Task: estimate the r²SCAN result for BaSrZrTiO<sub>6</sub> [F-43m] (remark: doubtful: it includes the strain energy of another functional's geometry).
Answer: energy of mixing from Ba2ZrTiO6 and Sr2ZrTiO6 in the Fm-3m structure 5.353 meV/atom